DFT results

We ran HSE06 on Ti3Se [Pm-3n] and found that its formation energy is -0.38 eV/atom.